Ga4Al4As5Sb3 (space group P3m1, No. 156), Zn on the Ga site (Zn_Ga) (site 2 of 4), 1-in-12 replacement
functional: N12
remark: doubtful
net magnetic moment of the simulation cell (spin only): 0.308 μB
maximum site-projected spin moment: 0.020 μB